First-principles data

tetragonal Sr2TiSnO6 in I4/m; LDA; volume 12.3 A^3/atom
trigonal Zn4S2SeTe in P3m1, uniaxial strain ε = +4.5% along [0001]; PBEsol; volume 22.5 A^3/atom
FeMg3S8 in R-3, -1.5% biaxial strain in the (11-20) plane; PBEsol; volume 16.5 A^3/atom
tetragonal VMoCo2Si2 in P-4m2, pressure: 1.5 GPa; SevenNet-l3i5 (machine-learned potential); volume 13.7 A^3/atom